{"compound": "Sn₂Ge₅Se₂Te₅", "space_group": "Cm, no. 8", "system": "neutral germanium vacancy (V_{Ge}) (site 1 of 5), periodic cell with 42 atoms", "method": "r²SCAN", "average outward relaxation of the first-neighbor shell around the defect [angstrom]": 0.069, "largest displacement of a host atom [angstrom]": 0.331}
{"compound": "Cu₃La₄S₄O₄", "space_group": "Fmm2, no. 42", "system": "neutral oxygen vacancy (V_{O}) (site 2 of 2), periodic cell with 30 atoms", "method": "r²SCAN", "average outward relaxation of the first-neighbor shell around the defect [angstrom]": 0.208, "largest displacement of a host atom [angstrom]": 0.247}
{"compound": "Sn₂Ti₅", "space_group": "C2/m, no. 12", "system": "neutral tin vacancy (V_{Sn}), periodic cell with 28 atoms", "method": "r²SCAN", "average outward relaxation of the first-neighbor shell around the defect [angstrom]": -0.081, "largest displacement of a host atom [angstrom]": 0.349}
{"compound": "Pt5Ni3Si8", "space_group": "Pm", "system": "neutral Si vacancy (site 6 of 8), 32-atom cell", "method": "r²SCAN", "average outward relaxation of the first-neighbor shell around the defect [angstrom]": -0.013, "largest displacement of a host atom [angstrom]": 0.102}
{"compound": "GaZnCr₄S₈", "space_group": "I-4m2, no. 119", "system": "neutral chromium vacancy (V_{Cr}), periodic cell with 28 atoms", "method": "r²SCAN", "average outward relaxation of the first-neighbor shell around the defect [angstrom]": 0.016, "largest displacement of a host atom [angstrom]": 0.220}
{"compound": "Hg₃Cs₂Se₄", "space_group": "C2/m, no. 12", "system": "neutral cesium vacancy (V_{Cs}), periodic cell with 36 atoms", "method": "GGA-PBEsol", "average outward relaxation of the first-neighbor shell around the defect [angstrom]": -0.179, "largest displacement of a host atom [angstrom]": 1.001}
{"compound": "Al₂Ir₂Mn₂VTa", "space_group": "P-4m2, no. 115", "system": "neutral vanadium antisite on the manganese site, periodic cell with 32 atoms", "method": "r²SCAN", "average outward relaxation of the first-neighbor shell around the defect [angstrom]": 0.022, "largest displacement of a host atom [angstrom]": 0.059}
{"compound": "ordered PbS₀.₂Se₀.₆Te₀.₂", "space_group": "I4mm, no. 107", "system": "neutral lead vacancy (V_{Pb}) (next to 1 S and 5 Se), periodic cell with 30 atoms", "method": "r²SCAN", "average outward relaxation of the first-neighbor shell around the defect [angstrom]": 0.078, "largest displacement of a host atom [angstrom]": 0.219}
{"compound": "In₅CuSe₈", "space_group": "C2, no. 5", "system": "neutral selenium vacancy (V_{Se}) (site 3 of 4), periodic cell with 28 atoms", "method": "GGA-PBEsol", "average outward relaxation of the first-neighbor shell around the defect [angstrom]": -0.028, "largest displacement of a host atom [angstrom]": 0.693}
{"compound": "AlHf₄C₃", "space_group": "P6₃/mmc, no. 194", "system": "neutral carbon vacancy (V_{C}) (site 1 of 2), periodic cell with 48 atoms", "method": "r²SCAN", "average outward relaxation of the first-neighbor shell around the defect [angstrom]": 0.096, "largest displacement of a host atom [angstrom]": 0.097}
{"compound": "Sn₂Zr₆O", "space_group": "P4/mnc, no. 128", "system": "neutral tin antisite on the zirconium site (Sn_{Zr}) (14-fold site), periodic cell with 36 atoms", "method": "r²SCAN", "average outward relaxation of the first-neighbor shell around the defect [angstrom]": 0.450, "largest displacement of a host atom [angstrom]": 0.451}
{"compound": "Na₃Ba₃PBi₂", "space_group": "P31m, no. 157", "system": "neutral barium vacancy (V_{Ba}), periodic cell with 27 atoms", "method": "r²SCAN", "average outward relaxation of the first-neighbor shell around the defect [angstrom]": -0.073, "largest displacement of a host atom [angstrom]": 0.421}
{"compound": "GaCu₄Ca₂Si₃", "space_group": "P-4m2, no. 115", "system": "neutral silicon vacancy (V_{Si}) (4-fold site), periodic cell with 30 atoms", "method": "r²SCAN", "average outward relaxation of the first-neighbor shell around the defect [angstrom]": 0.074, "largest displacement of a host atom [angstrom]": 0.114}
{"compound": "GaAl5N4P2", "space_group": "P3m1", "system": "neutral N vacancy (site 1 of 4), 36-atom cell", "method": "r²SCAN", "average outward relaxation of the first-neighbor shell around the defect [angstrom]": 0.056, "largest displacement of a host atom [angstrom]": 0.164}
{"compound": "Al₂InY₅", "space_group": "Fmmm, no. 69", "system": "neutral indium antisite on the aluminum site (In_{Al}), periodic cell with 32 atoms", "method": "r²SCAN", "average outward relaxation of the first-neighbor shell around the defect [angstrom]": 0.051, "largest displacement of a host atom [angstrom]": 0.072}
{"compound": "Ti2FeIr2PdAl2", "space_group": "P-4m2", "system": "neutral Ti-on-Ir antisite (14-fold site), 32-atom cell", "method": "r²SCAN", "remark": "doubtful", "average outward relaxation of the first-neighbor shell around the defect [angstrom]": 0.027, "largest displacement of a host atom [angstrom]": 0.070}
{"compound": "CrI3", "space_group": "P-31m", "system": "neutral Cr vacancy, 24-atom cell", "method": "r2SCAN+D3(BJ)", "average outward relaxation of the first-neighbor shell around the defect [angstrom]": 0.086, "largest displacement of a host atom [angstrom]": 0.087}
{"compound": "InGa6As3Sb4", "space_group": "Imm2", "system": "neutral Sb vacancy (site 1 of 4), 28-atom cell", "method": "r²SCAN", "average outward relaxation of the first-neighbor shell around the defect [angstrom]": -0.503, "largest displacement of a host atom [angstrom]": 1.749}
{"compound": "Al₂Ga₃B₃P₈", "space_group": "P222, no. 16", "system": "neutral boron antisite on the aluminum site (B_{Al}), periodic cell with 32 atoms", "method": "r²SCAN", "average outward relaxation of the first-neighbor shell around the defect [angstrom]": -0.248, "largest displacement of a host atom [angstrom]": 0.271}
{"compound": "hexagonal NiAgO₂", "space_group": "P6₃/mmc, no. 194", "system": "neutral oxygen vacancy (V_{O}), periodic cell with 32 atoms", "method": "r²SCAN", "average outward relaxation of the first-neighbor shell around the defect [angstrom]": -0.069}
{"compound": "Ni₂CoNaO₆", "space_group": "C2/m, no. 12", "system": "neutral oxygen vacancy (V_{O}) (site 2 of 2), periodic cell with 30 atoms", "method": "HSE", "average outward relaxation of the first-neighbor shell around the defect [angstrom]": -0.001, "largest displacement of a host atom [angstrom]": 0.271}
{"compound": "Al₃Fe₅B₂", "space_group": "P4/mbm, no. 127", "system": "neutral aluminum vacancy (V_{Al}) (15-fold site), periodic cell with 40 atoms", "method": "r²SCAN", "average outward relaxation of the first-neighbor shell around the defect [angstrom]": -0.033, "largest displacement of a host atom [angstrom]": 0.117}
{"compound": "Sn₂CdPbSe₄", "space_group": "Pmmm, no. 47", "system": "neutral lead antisite on the selenium site (Pb_{Se}) (next to 2 Cd and 4 Sn), periodic cell with 32 atoms", "method": "r²SCAN", "average outward relaxation of the first-neighbor shell around the defect [angstrom]": 0.054, "largest displacement of a host atom [angstrom]": 0.083}
{"compound": "SnSi10C", "space_group": "Pm", "system": "neutral Si-on-C antisite, 72-atom cell", "method": "r²SCAN", "average outward relaxation of the first-neighbor shell around the defect [angstrom]": 0.323, "largest displacement of a host atom [angstrom]": 0.375}
{"compound": "Al₅In₂Sb₇", "space_group": "I-4m2, no. 119", "system": "neutral aluminum vacancy (V_{Al}) (site 3 of 3), periodic cell with 28 atoms", "method": "GGA-PBEsol", "average outward relaxation of the first-neighbor shell around the defect [angstrom]": -0.395, "largest displacement of a host atom [angstrom]": 0.496}
{"compound": "Ag₃Pd₁₂Rh", "space_group": "P4/mmm, no. 123", "system": "neutral silver vacancy (V_{Ag}) (site 2 of 2), periodic cell with 32 atoms", "method": "r²SCAN", "average outward relaxation of the first-neighbor shell around the defect [angstrom]": -0.050, "largest displacement of a host atom [angstrom]": 0.085}
{"compound": "LiCu3MnSe4", "space_group": "P-43m", "system": "neutral Mn-on-Li antisite, 36-atom cell", "method": "GGA-PBEsol", "average outward relaxation of the first-neighbor shell around the defect [angstrom]": -0.065, "largest displacement of a host atom [angstrom]": 0.065}
{"compound": "PtIr₆Fe", "space_group": "P4/mmm, no. 123", "system": "neutral iridium vacancy (V_{Ir}) (next to 2 Fe, 8 Ir and 2 Pt), periodic cell with 32 atoms", "method": "GGA-PBEsol", "average outward relaxation of the first-neighbor shell around the defect [angstrom]": -0.034, "largest displacement of a host atom [angstrom]": 0.078}
{"compound": "Ca2H3Br", "space_group": "P-3m1", "system": "neutral Ca vacancy, 54-atom cell", "method": "HSE", "average outward relaxation of the first-neighbor shell around the defect [angstrom]": 0.328}
{"compound": "Cd5Zn2S7", "space_group": "Cm", "system": "neutral Cd vacancy (site 3 of 5), 28-atom cell", "method": "r²SCAN", "average outward relaxation of the first-neighbor shell around the defect [angstrom]": -0.155, "largest displacement of a host atom [angstrom]": 0.196}
{"compound": "Sn₂TiWS₈", "space_group": "C2/m, no. 12", "system": "neutral sulfur vacancy (V_{S}) (next to 2 Sn and 1 Ti), periodic cell with 24 atoms", "method": "r²SCAN", "average outward relaxation of the first-neighbor shell around the defect [angstrom]": 0.224, "largest displacement of a host atom [angstrom]": 0.415}
{"compound": "In₃Ag₅", "space_group": "P3m1, no. 156", "system": "neutral silver vacancy (V_{Ag}) (site 1 of 5), periodic cell with 32 atoms", "method": "r²SCAN", "average outward relaxation of the first-neighbor shell around the defect [angstrom]": -0.040, "largest displacement of a host atom [angstrom]": 0.089}